Simulation summary

1. PaRuP (space group P-6m2): DFT (r2SCAN) resistivity times mean free path along worst axis 31.6 ×10⁻¹⁶ Ω m²
2. BaMnBr6 (space group C2/c): r²SCAN+U+rVV10 energy above hull 80 meV/atom, density 4.52 g/cm³
3. Cu6Zn3As4S12 (space group R3): hybrid DFT (HSE06) calculated band gap 1.64 eV
4. Rb2CrCl5·H2O (space group Pnma): r²SCAN+U electrons per atom (filled shells, H 1s) 0.4, band centre from the valence band top (filled shells, H 1s) -7.62 eV, electrons per atom (filled shells, Cl 3p) 5.6, band centre from the valence band top (filled shells, Cl 3p) -1.27 eV
5. Ba3Au2In (space group P4/mmm): DFT (r2SCAN) width of hyperbolic range 0.00 eV, mean interband ε2 from 800 to 2500 nm 28
6. BaAg2S2 (space group Pnma): DFT (r2SCAN) hole mass (along b) 0.32 m_e, hole mass (along a) 1.6 m_e, hole mass (along c) 2.1 m_e
7. Sc3Rh2Sn (space group P4/mmm): DFT (r2SCAN) unscreened plasma energy of free electrons 3.71 eV, least unscreened plasma energy over polarisations 3.64 eV, lowest plasmon 12.28 eV, plasmonic quality −ε1/ε2 at 633 nm 0.02, sunlight absorbed by an opaque piece 44 %, daylight through a 10 nm film 27 %
8. LiAgBr3 (space group Cc): r²SCAN+rVV10 states at the Fermi level per eV per atom of its element (Ag 4d) 0.50, states at the Fermi level per eV per atom of its element (Br 4p) 0.44